First-principles data

crystal & space group & system & functional & surface formation energy [J/m²] \\
\hline
CoPdSb$_2$(10$\bar{1}$0) & P$\bar{3}$m1 & outermost layer Sb, subsurface CoPd & r2SCAN meta-GGA & 0.91 \\